Task: estimate the r²SCAN ΔSCF on HSE06 geometries result for a Si atom (bonded to 3 O at 1.67 to 1.70 Å and 1 Hf at 2.79 Å; 1.7 Å from the defect's centre; 0.6 Å into the amorphous SiO2 from the interface) at an O vacancy (charge 0; 0.5 Å into the monoclinic HfO2 from the interface) in a stack of monoclinic HfO2(001) slab supported on non-crystalline SiO2 (remark: atoms' shifts narrowly missed their lab check; one small model of the interface; the frozen core made Si's shifts 12% too large in test molecules).
Answer: core-level shift (CLS) of Si 2p from its mean binding energy inside the pristine (defect-free) amorphous SiO2 -2.03 eV

Q: What does r²SCAN give for interstitial H (charge 0; as H on metal; nearest metals In at 1.8 Å, Ga at 3.0 Å, Ga at 3.6 Å, Zn at 3.6 Å and Zn at 4.3 Å) in low-density a-InGaZnO4 (ρ = 4.75 g/cm³) (remark: not checked against measurements; a learned potential made the glass; the structure isn't a minimum in HSE06; this form is never the stable one in HSE06)?
A: The RMS field spread σB of the whole In, Ga and H EPR hyperfine pattern about its center of gravity is 96.0 mT, the standard deviation of the complete electron paramagnetic resonance line shape from hyperfine coupling to all indium, gallium and hydrogen nuclei but the single largest contributor is 17.9 mT and the spin participation ratio (as a fraction of a cell of about 170 atoms) is 0.029.

Task: estimate the HSE06 on r²SCAN geometries result for 1/2[1-10](111) slip in CdTe [F-43m, No. 216] (glide set) (remark: not checked against measurements; the cell has little or no gap).
Answer: unstable SFE with both in-plane and out-of-plane relaxation 492 mJ/m²

Task: estimate the PBE0-D3(BJ)//ωB97X-D3(BJ) result for the gas-phase dissociative electron attachment e⁻ + WOF4(OMe2) → WOF3(OMe2) + F⁻ (remark: not checked against measurements).
Answer: thermodynamic energy threshold E_thr at 0 K 1.82 eV

Task: estimate the r²SCAN+rVV10//rev-vdW-DF2 result for the reaction MoOCl4(g) + 1/2 CH3CH(CH3)OH(g) → Mo(s) + 3/2 CO(g) + 4 HCl(g) (remark: this method missed its lab check, putting depositions too far uphill).
Answer: ΔE_rxn (electronic) 4.11 eV, ΔrG at 200 °C, pi = 1 bar for every gas 0.96 eV, ΔrG at 300 °C, pi = 1 bar for every gas 0.40 eV and ΔrG at 400 °C, pi = 1 bar for every gas -0.16 eV

Q: What does HSE06 at r²SCAN's lattice give for the fluorine-aluminum pair (F_i–Al_Ga) in alpha-GaN (charge +1, Cs symmetry, local vibrational mode: the 2nd highest of 7) (remark: may lie within the host's longitudinal optical band)?
A: The mode frequency (harmonic) is 775 cm^-1.

Q: What does scalar-relativistic r²SCAN give for an isolated neutral As–Pb atom pair (spin-polarized (unrestricted), lowest state found)?
A: The mean-square total spin ⟨S²⟩ at a distance of 1.4 Å is 0.76, the mean-square total spin ⟨S²⟩ at a distance of 1.5 Å is 0.76, the mean-square total spin ⟨S²⟩ at a distance of 1.6 Å is 0.76, the mean-square total spin ⟨S²⟩ at a distance of 1.8 Å is 0.76, the mean-square total spin ⟨S²⟩ at a distance of 2 Å is 0.76 and the mean-square total spin ⟨S²⟩ at a distance of 2.2 Å is 0.76.

Q: What does one-shot HSE06 on r²SCAN+rVV10 orbitals and geometries give for a freestanding (112)-oriented tetragonal HfO2 (P42/nmc) thin film with a thickness of 8 cation layers (hkl in the 3.6 × 3.6 × 5.2 Å cell setting, 1 HCl/36 Å² adsorbed on each face) (remark: not checked against measurements)?
A: The E(parent bulk) − E(monoclinic P21/c bulk) is 155.5 meV per cation.